Simulation summary

In6O3N2 [C2/m, No. 12]
functional: SevenNet-l3i5 (machine-learned potential)
cell volume per atom: 15.4 Å3/atom

Fe3Pt2Pd3 [P-4m2, No. 115], +1.5% biaxial strain in the (001) plane
functional: DFT (PBEsol)
cell volume per atom: 13.9 Å3/atom

NbCu7 [Fm-3m, No. 225]
functional: PET-OMat-S (machine-learned potential)
cell volume per atom: 13.0 Å3/atom

ordered MgS0.5Se0.25Te0.25 [P3m1, No. 156]
functional: r2SCAN meta-GGA
cell volume per atom: 26.0 Å3/atom